ωB97M-V without VV10//ωB97X-D3(BJ) run on gaseous Zr(NH2)3(NMe2), name: triamido(dimethylamido)zirconium finished: dipole moment = 0.39 D
PBE0-D3(BJ) run on gaseous Rh(acac)(chd), acac: acetylacetonato, chd: 1,3-cyclohexadiene finished: dipole moment = 0.38 D, HOMO energy, E_HOMO = -5.90 eV, theoretical ΔE_HOMO-LUMO = 4.97 eV, zero-point correction = 626.4 kJ/mol, standard molar entropy S°_m(298 K) = 499 J/(mol K), strongest infrared absorption peak, harmonic wavenumber = 1641 cm-1
scalar-relativistic r2SCAN run on isolated neutral Li–F atom pair, lowest-energy state found, μ > 0 for F(δ+) polarity finished: dipole moment at a separation of 0.05 Å = 0.31 D, dipole moment at a separation of 0.07 Å = 0.68 D, dipole moment at a separation of 0.1 Å = 1.09 D, dipole moment at a separation of 0.125 Å = 1.61 D, dipole moment at a separation of 0.15 Å = 2.86 D, dipole moment at a separation of 0.2 Å = 5.28 D
PBE0-D3(BJ) run on gaseous SeMe(OtBu) finished: dipole moment = 1.59 D, HOMO energy, E_HOMO = -6.09 eV, theoretical ΔE_HOMO-LUMO = 5.52 eV, zero-point correction = 427.8 kJ/mol, standard molar entropy S°_m(298 K) = 408 J/(mol K), strongest infrared absorption peak, harmonic wavenumber = 1211 cm-1
scalar-relativistic r2SCAN run on an isolated pair of neutral B and Ne atoms, lowest electronic state found, positive if the Ne end is positive finished: dipole moment at a separation of 1.2 Å = 4.11 D, dipole moment at a separation of 1.3 Å = 3.78 D, dipole moment at a separation of 1.4 Å = 3.38 D, dipole moment at a separation of 1.5 Å = 2.95 D, dipole moment at a separation of 1.6 Å = 2.52 D, dipole moment at a separation of 1.8 Å = 1.72 D
scalar-relativistic r2SCAN run on an isolated pair of neutral Cl and Te atoms, lowest electronic state found, positive if the Te end is positive finished: dipole moment at a separation of 0.6 Å = -0.68 D, dipole moment at a separation of 0.7 Å = -0.30 D, dipole moment at a separation of 0.8 Å = 0.51 D, dipole moment at a separation of 0.9 Å = -1.05 D, dipole moment at a separation of 1 Å = -1.66 D, dipole moment at a separation of 1.1 Å = -2.19 D
ωB97M-V without VV10//ωB97X-D3(BJ) run on gaseous RuBr2(CO)2, name: dibromodicarbonylruthenium finished: dipole moment = 0.87 D
scalar-relativistic r2SCAN run on isolated neutral Sc–Br atom pair, lowest-energy state found, μ > 0 for Br(δ+) polarity finished: dipole moment at a separation of 2 Å = -2.49 D, dipole moment at a separation of 2.2 Å = -3.07 D
ωB97X-D3(BJ) run on gaseous Zn(CH2CHCH2)(C2H5) finished: dipole moment = 0.84 D
ωB97M-V without VV10//ωB97X-D3(BJ) run on gaseous SiF2(OH)2, name: difluorodihydroxysilane finished: dipole moment = 2.36 D
PBE0-D3(BJ) run on gaseous Fe(C5Me5)2 finished: dipole moment = 0.00 D, HOMO energy, E_HOMO = -5.28 eV, theoretical ΔE_HOMO-LUMO = 5.02 eV, zero-point correction = 1175.3 kJ/mol, standard molar entropy S°_m(298 K) = 655 J/(mol K), strongest infrared absorption peak, harmonic wavenumber = 3038 cm-1
PBE0-D3(BJ) run on gaseous GaMe2(OtBu) finished: dipole moment = 1.37 D, HOMO energy, E_HOMO = -7.32 eV, theoretical ΔE_HOMO-LUMO = 6.92 eV, zero-point correction = 517.8 kJ/mol, standard molar entropy S°_m(298 K) = 465 J/(mol K), strongest infrared absorption peak, harmonic wavenumber = 3131 cm-1
PBE0-D3(BJ) run on gaseous VF finished: dipole moment = 3.23 D, HOMO energy, E_HOMO = -5.35 eV, theoretical ΔE_HOMO-LUMO = 3.37 eV, zero-point correction = 4.1 kJ/mol, standard molar entropy S°_m(298 K) = 243 J/(mol K), strongest infrared absorption peak, harmonic wavenumber = 680 cm-1
PBE0-D3(BJ) run on gaseous Ga(NH2)2(NMe2) finished: dipole moment = 0.18 D, HOMO energy, E_HOMO = -5.93 eV, theoretical ΔE_HOMO-LUMO = 5.40 eV, zero-point correction = 347.8 kJ/mol, standard molar entropy S°_m(298 K) = 409 J/(mol K), strongest infrared absorption peak, harmonic wavenumber = 340 cm-1
PBE0-D3(BJ) run on gaseous [LiCl]2 finished: dipole moment = 0.01 D, HOMO energy, E_HOMO = -8.05 eV, theoretical ΔE_HOMO-LUMO = 7.24 eV, zero-point correction = 13.3 kJ/mol, standard molar entropy S°_m(298 K) = 291 J/(mol K), strongest infrared absorption peak, harmonic wavenumber = 531 cm-1
rev-vdW-DF2 run on gaseous Cu(C11H19O2)(C8H18Si2) (C11H19O2 has SMILES CC(C)CC(=O)C=C([O-])C(C)(C)C, C8H18Si2 has SMILES C[Si](C)(C)C#C[Si](C)(C)C), from the crystal with space group P21/c, 4 formula units per primitive cell finished: dipole moment = 0.25 D, lowest ω_harm = 10 cm-1, Cu-O bond length (avg.) = 1.927 Å, Cu-C bond length (avg.) = 1.958 Å
ωB97X-D3(BJ) run on gaseous MoH(NH2)Cp(CO)(NO) finished: dipole moment = 2.98 D
PBE0-D3(BJ) run on gaseous SeH(hmds), hmds: bis(trimethylsilyl)amido finished: dipole moment = 0.70 D, HOMO energy, E_HOMO = -6.62 eV, theoretical ΔE_HOMO-LUMO = 6.05 eV, zero-point correction = 621.3 kJ/mol, standard molar entropy S°_m(298 K) = 562 J/(mol K), strongest infrared absorption peak, harmonic wavenumber = 992 cm-1
ωB97M-V without VV10//ωB97X-D3(BJ) run on gaseous nHexNH2, name: hexylamine finished: dipole moment = 1.25 D, static isotropic electronic polarizability α_iso = 13.2 Å^3
ωB97X-D3(BJ) run on gaseous RhH(SiH3)Cl(CO) finished: dipole moment = 2.98 D
ωB97M-V without VV10//ωB97X-D3(BJ) run on gaseous HCO, name: formyl radical finished: dipole moment = 1.65 D
scalar-relativistic r2SCAN run on isolated neutral Ag–La atom pair, lowest-energy state found, μ > 0 for La(δ+) polarity finished: dipole moment at a separation of 2.4 Å = 2.54 D
PBE0-D3(BJ) run on gaseous SnCl3(hmds), hmds: bis(trimethylsilyl)amido finished: dipole moment = 3.50 D, HOMO energy, E_HOMO = -7.56 eV, theoretical ΔE_HOMO-LUMO = 5.28 eV, zero-point correction = 612.0 kJ/mol, standard molar entropy S°_m(298 K) = 658 J/(mol K), strongest infrared absorption peak, harmonic wavenumber = 925 cm-1
scalar-relativistic r2SCAN run on isolated neutral Ba–Hg atom pair, lowest-energy state found, μ > 0 for Hg(δ+) polarity finished: dipole moment at a separation of 0.9 Å = -1.85 D, dipole moment at a separation of 1 Å = -1.45 D, dipole moment at a separation of 1.1 Å = -3.74 D, dipole moment at a separation of 1.2 Å = -5.19 D, dipole moment at a separation of 1.3 Å = -6.19 D, dipole moment at a separation of 1.4 Å = -6.91 D
PBE0-D3(BJ) run on gaseous AuCl(PMe3) finished: dipole moment = 9.11 D, HOMO energy, E_HOMO = -7.03 eV, theoretical ΔE_HOMO-LUMO = 6.41 eV, zero-point correction = 304.8 kJ/mol, standard molar entropy S°_m(298 K) = 409 J/(mol K), strongest infrared absorption peak, harmonic wavenumber = 978 cm-1
ωB97X-D3(BJ) run on gaseous SiCl2(OH)(CH2CH2CH3) finished: dipole moment = 1.00 D
ωB97M-V without VV10//ωB97X-D3(BJ) run on gaseous AsI2, name: arsenic diiodide finished: dipole moment = 0.88 D
PBE0-D3(BJ) run on gaseous Hf(tBu)Cl3 finished: dipole moment = 1.79 D, HOMO energy, E_HOMO = -7.22 eV, theoretical ΔE_HOMO-LUMO = 5.63 eV, zero-point correction = 323.1 kJ/mol, standard molar entropy S°_m(298 K) = 471 J/(mol K), strongest infrared absorption peak, harmonic wavenumber = 389 cm-1
PBE0-D3(BJ) run on gaseous BMe2(CF3) finished: dipole moment = 2.65 D, HOMO energy, E_HOMO = -9.21 eV, theoretical ΔE_HOMO-LUMO = 7.80 eV, zero-point correction = 238.8 kJ/mol, standard molar entropy S°_m(298 K) = 385 J/(mol K), strongest infrared absorption peak, harmonic wavenumber = 1145 cm-1
scalar-relativistic r2SCAN run on an isolated pair of neutral Cr and Ru atoms, lowest electronic state found, positive if the Ru end is positive finished: dipole moment at a separation of 2 Å = -0.61 D
ωB97M-V without VV10//ωB97X-D3(BJ) run on gaseous C3F6, name: hexafluoropropene finished: dipole moment = 1.06 D, static isotropic electronic polarizability α_iso = 6.49 Å^3
ωB97M-V without VV10//ωB97X-D3(BJ) run on gaseous Ti(NH2)(NMe2)2, name: amidobis(dimethylamido)titanium finished: dipole moment = 0.14 D